DFT results

N-decorated O vacancy near the interface of amorphous Al2O3 on amorphous InGaZnO4, 0.6 Å into the amorphous Al2O3 from interface 1 by HISS (remark: one site in one model; a lower structure may be missing; not checked against measurements) -> energy gain on capture of a free N atom (positive if bound), Fermi level at the a-InGaZnO4 conduction band minimum 4.75 eV
N-decorated O vacancy near the interface of amorphous SiO2 on amorphous InGaZnO4, 6.4 Å into the amorphous InGaZnO4 from interface 1 by r2SCAN (remark: one site in one model; includes a wider rearrangement of the stack; not checked against measurements) -> energy gain on capture of a free N atom (positive if bound) without change of the charge state +1 3.79 eV